Computed values

Compound, System, Method, Al-N separation at the saddle point for the dissociating bond [angstrom], "Magnitude of the imaginary vibrational wavenumber at the saddle point, slab kept rigid [cm^-1]", Bader charge on the adsorbate in the transition state (net) [e], ZPVE correction to the forward barrier height [eV]
the reaction Al(iPr-amd)Cl2* → AlCl2* + iPr-amd* on Al-terminated Ni2Al3(10-11), "iPr-amd: N,N'-diisopropylacetamidinate", rev-vdW-DF2, 2.69, 105, -1.75, 0.02
reaction AlH3(N(CH3)3)* → AlH3* + N(CH3)3* on Mo(110) precovered with 2.3 (Cp) per nm², slab cell with a surface area of 1.75 nm², rev-vdW-DF2, 3.08, 36, -0.27, -0.08